First-principles data

At the DFT (LDA) level, the (11-20) surface of Al2CO (space group P-6m2) (6.9 Å film) shows an EA of 3.14 eV.

At the DFT (LDA) level, Ni substituting for Ag in LiAgCl2 (space group I41/amd) (1 in 8) shows a lattice constant a of 5.152 Å, a c of 10.51 Å, an average distance from the dopant site to its 6 nearest neighbors of 2.516 Å and a relative variation of the volume per atom of -1.716 %.

At the DFT-PBEsol level, the (100) face of MnP (space group Pnma) (t<sub>film</sub> = 5.1 Å) shows an E<sub>vac</sub> − E<sub>F</sub> of 4.94 eV.

At the DFT-PBEsol level, the (010) face of Pt<sub>2</sub>SeTe<sub>3</sub> (space group Cm) (t<sub>film</sub> = 8.0 Å) shows an E<sub>surf</sub> of 0.92 J m-2.

At the r2SCAN+rVV10 level, In4Te3 (space group R-3m) (remark: doubtful) shows a N(E) within ~0.4 eV of E<sub>F</sub> of 0.416 states/eV per atom.

At the PBE+D3(BJ) level, the (010) face of GaAl<sub>3</sub>As<sub>3</sub>Sb (space group Cm) (t<sub>film</sub> = 6.1 Å) shows an EA of 4.88 eV.

According to GFN1-xTB (tight binding), Sn<sub>2</sub>SiGe<sub>5</sub> (space group Ima2) has a V/N of 25.8 Å^3/atom.

According to DFT-PBEsol, Pt<sub>2</sub>NiAgAl<sub>4</sub> (space group Amm2) has a N(E) within ~0.4 eV of E<sub>F</sub> of 0.296 states/eV per atom.

According to PBE+D3(BJ), Sn<sub>3</sub>S<sub>4</sub>Se<sub>2</sub> (space group C2/m) has a mean interlayer spacing ⟨d⟩ of 5.908 Å.

At the DFT (LDA) level, a neutral S vacancy (next to 1 Cd and 3 Zn) in MgCdZn2S4 (space group P3m1) (32-atom cell, from the pure elements) (remark: doubtful: it includes the strain energy of another functional's geometry) shows an energy of formation of 4.03 eV.

At the PBE+D3(BJ) level, P substituting for S in BiSbSTe2 (space group R3m) (1 in 7) shows an energy of substitution of 1.54 eV.

According to SevenNet-0 (machine-learned potential), Si<sub>2</sub>GeO<sub>6</sub> (space group C222) (remark: doubtful: the cell and its end members may not have kept one structure) has a mixing energy relative to SiO<sub>2</sub> and GeO<sub>2</sub> in the P6222 structure of 4.867 meV per atom.

According to MACE-MPA-0 (machine-learned potential), PdNiSi2 (space group P21) has a V/N of 12.7 Å^3/atom.

According to DFT (LDA), an atomically thin sheet of SnBiSbTe<sub>4</sub> (space group R3m) (1-layer-thick film) has an energy of cleavage of 0.30 J m-2.

According to DFT-PBE, In2AsP (space group P3m1) has a theoretical energy gap of 0.15 eV.

At the PET-MAD-S 1.6 (machine-learned potential) level, Sn<sub>3</sub>Si<sub>2</sub>Ge<sub>3</sub> (space group Cm) shows an isotropic aggregate V<sub>P</sub> of 4.356 km s⁻¹, a polycrystalline transverse sound velocity of 2.445 km s⁻¹ and a Θ<sub>D</sub> (elastic) of 270.9 K.

According to PBE+D3(BJ), chalcopyrite AgGaS<sub>2</sub> (space group I-42d) (remark: doubtful: it includes the strain energy of another functional's geometry) has a formation energy per atom of -0.59 eV atom⁻¹. As measured, it has a formation enthalpy of -302.8 kJ/mol (298 K, EMF).

At the PBE+D3 level, the (100) face of HInO<sub>2</sub> (space group Pmn2<sub>1</sub>) (t<sub>film</sub> = 16.7 Å) (remark: doubtful: it includes the strain energy of another functional's geometry) shows an E<sub>surf</sub> of 1.32 J m-2.

According to PBE+D3(BJ), Cd<sub>3</sub>ZnTe<sub>2</sub>Se<sub>2</sub> (space group Cmm2) has an electron effective mass m* of 0.05 m0.

At the PBE+D3(BJ) level, an atomically thin sheet of InGaS<sub>2</sub> (space group P-3m1) (number of layers: 4) shows a ⟨d<sub>NN</sub>⟩ of 2.446 Å, a vertical distance between the top and bottom atoms of 28.69 Å and a mean interlayer spacing ⟨d⟩ of 7.953 Å.

At the DFT-PBEsol level, a (001) film of ZnSnSb2 (about 14 Å thick, with As for the outermost Sb) shows a ⟨d<sub>NN</sub>⟩ of 2.787 Å, a vertical distance between the top and bottom atoms of 12.87 Å and a substituent–host nearest-neighbor distance in the film of 2.649 Å.

At the DFT (LDA) level, InGaAlBN<sub>4</sub> (space group Pm) (remark: doubtful: it includes the strain energy of another functional's geometry) shows a mixing energy relative to InGaAl<sub>2</sub>N<sub>4</sub> and InGaB<sub>2</sub>N<sub>4</sub> in the Pm structure of 0.014 meV per atom.

According to hybrid DFT (HSE06), B2Al2AsPSb2 (space group R3m) (remark: doubtful: it includes the strain energy of another functional's geometry) has a mixing energy relative to BAlAsSb and BAlPSb in the R3m structure of 2.597 meV per atom.

According to DFT-PBEsol, the (110) face of Sc<sub>2</sub>InN<sub>3</sub> (space group I4/mmm) (t<sub>film</sub> = 4.5 Å) has an EA of 3.02 eV.

According to DFT-PBE, the (001) face of scheelite-type ZrSiO<sub>4</sub> (t<sub>film</sub> = 8.0 Å) has a ⟨d<sub>NN</sub>⟩ of 1.742 Å, a slab thickness between the outermost nuclei of 7.020 Å and a shortest interatomic contact of 1.665 Å.

According to SevenNet-0 (machine-learned potential), neutral H in an interstitial position in A15 Nb<sub>3</sub>Ge (Ge-rich limit, 32-atom supercell) has an energy of formation of -0.58 eV.

According to r2SCAN+D3(BJ)-ATM+SOC, TaW<sub>7</sub>N<sub>8</sub> (space group Pm) has a N(E) within ~0.4 eV of E<sub>F</sub> of 0.466 states/eV per atom.

At the DFT (LDA) level, a neutral Al-on-Ga antisite defect in ScGaAl<sub>2</sub>O<sub>6</sub> (space group R3) (40-atom cell, chemical potentials of the pure elements) (remark: doubtful: it includes the strain energy of another functional's geometry) shows an energy of formation of -2.81 eV.

At the MACE-MPA-0+D3(BJ) (machine-learned potential) level, In4GaSb2As3 (space group Cm) shows a G<sub>Hill</sub> of 19.98 GPa, a polycrystalline Young's modulus (Hill) of 53.05 GPa, a maximum zone-centre phonon frequency ω<sub>max</sub> of the modelled cell of 239.1 cm^-1, a mixing energy relative to In<sub>4</sub>GaSb<sub>5</sub> and In<sub>4</sub>GaAs<sub>5</sub> in the Imm2 structure of 7.069 meV per atom, a ν<sub>H</sub> of 0.328 and a calculated Vickers hardness (empirical relation) of 3.017 GPa.

According to DFT (r2SCAN), the (010) surface of CSi2N4 (space group P21/m) (4.1 Å film) has an EA of 4.58 eV.

At the DFT-PBE level, the (11-20) face of O3-NaCoO<sub>2</sub> (space group R-3m) (t<sub>film</sub> = 8.7 Å) shows an ionisation energy of 3.13 eV.

According to DFT (r2SCAN), a neutral N vacancy defect (next to 1 Al, 1 Ga and 2 Sc) in Sc<sub>2</sub>GaAl<sub>3</sub>N<sub>6</sub> (space group Cm) (36-atom supercell) has a cell spin magnetic moment of 1 μ_B and a largest atomic spin magnetic moment of 0.132 μ_B.